Calculated properties

- Se [No. 221]: PET-OMAD-S (machine-learned potential) (remark: doubtful: it includes the strain energy of another functional's geometry) energy relative to the P3121 structure 92.82 meV/atom
- Ge2Au2Te5 [No. 164], lattice fixed to that of Ge2Sc2Te5: rVV10 (remark: without LO-TO splitting) highest zone-center phonon 112 cm⁻¹
- ZrP2S6 [No. 43]: DFT (PBEsol) lattice constant a 7.853 Å, lattice constant b 11.53 Å, lattice constant c 21.83 Å, density 2.321 g/cm³, mean distance to the nearest neighbour 2.084 Å, shortest distance from Zr to its first shell of neighbours 2.544 Å
- Ag4TeO5 [No. 2], lattice fixed to that of Na4TeO5: DFT (PBEsol) mean distance to the nearest neighbour 2.076 Å
- α-cristobalite SiO2: WC (remark: doubtful: it includes the strain energy of another functional's geometry) energy relative to the P6222 structure -17.40 meV/atom
- Y2Cl3 [No. 12]: DFT (PBE) (remark: doubtful) electron effective mass 1.50 electron masses
- fluorite CeO2, uniaxially strained by +1% along [110]: PBE+D3(BJ) energy relative to the unstrained cell 0.643 meV/atom, uniaxial stress, positive in tension 1.518 GPa
- SnCl4 [No. 215]: rev-vdW-DF2 bulk modulus 6 GPa